Computed values

1. bare W(110) vs. a-SiO2 (4.1 OH/nm²), initial uptake of tricarbonyl(trimethylenemethane)ruthenium after the inhibitor 3-hexyne (100 Pa; a layer with a one-molecule gap in each cell wherever it stays), precursor at 10 Pa: transition-state theory on rev-vdW-DF2//r2SCAN+rVV10 (no better than guessing on published processes) (remark: this method missed its lab check on sticking probabilities; first steps on ideal surfaces, not a film's selectivity; one patch of a glass that a learned potential made; the reference surface relaxed to a lower form; the slab has a lower form; this approach missed its lab check on selectivity; uptake on W(110) is rough) orders of magnitude by which uptake on W(110) is faster than on SiO2 at 150 °C 3.8